DFT results

| Crystal | Space group | Case | Theory | Remark | Result |
|---|---|---|---|---|---|
| CrB-type niobium monoboride | No. 63 | - | vdW-DF3-opt2 | - | density of states within about 0.2 eV of the Fermi level 0.248 states/eV per atom; mean Fermi velocity 5.647 10⁵ m/s |
| rock-salt stannous selenide | No. 225 | -4.5% uniaxial strain along [111] | PBEsol | without LO-TO splitting | top optical phonon 68 cm-1 |
| InBAl₂Sb₄ | No. 82 | - | HSE06 | - | volume 27.3 Å³/atom |
| NiAu₂Cu | No. 47 | - | HSE06 | without LO-TO splitting | top optical phonon 211 cm-1 |
| WP₄ | No. 15 | - | WC | - | calculated band gap 0.00 eV |
| Ni2SnGe3 | Pn-3m | - | MACE-MPA-0 (machine-learned potential) | - | shear modulus (Hill average) 30.01 GPa; Young's modulus (Hill average) 81.97 GPa; highest zone-centre vibration of the computed cell 227.7 cm⁻¹; energy of mixing from NiSn2 and NiGe2 in the Fm-3m structure 31.27 meV/atom; Poisson's ratio (Hill average) 0.366; longitudinal speed of sound in a polycrystal 4.417 km/s |
| HfZr₂Co₆Sn₃ | No. 71 | - | PET-OMat-S (machine-learned potential) | without LO-TO splitting | top optical phonon 219 cm-1 |
| Ti₆RuTe₂ | No. 189 | - | PET-OMat-S (machine-learned potential) | without LO-TO splitting | top optical phonon 288 cm-1 |